{"compound": "Ir4SiGe3", "space_group": "No. 146", "method": "SevenNet-l3i5 (machine-learned potential)", "ΔH_f [eV per atom]": -0.33}
{"compound": "B2 CoFe", "method": "DFT (PBE)", "ΔH_f [eV per atom]": -0.06}
{"compound": "BiSbTe3", "space_group": "No. 5", "method": "DFT (PBE)", "ΔH_f [eV per atom]": -0.07}
{"compound": "Rb4HCl3", "space_group": "No. 139", "method": "DFT (PBEsol)", "ΔH_f [eV per atom]": -1.53}